KTiVF6 [No. 15] | r2SCAN+U shifted to the HSE06 gap | long-wavelength refractive index: 1.45 | ε_inf: 2.10 | index of refraction at 589 nm: 1.47 | birefringence in the long-wavelength limit: 0.034 | optical birefringence at 589 nm: 0.053 | Abbe number: 18